Computed values

At the PBE0-D3(BJ)//ωB97X-D3(BJ) level, the gas-phase dissociative ionization e⁻ + SnCl3(OSiMe3) → SnCl2(OSiMe3) + Cl⁺ + 2 e⁻ (remark: not checked against measurements) shows a thermodynamic energy threshold E_thr at 0 K of 16.53 eV.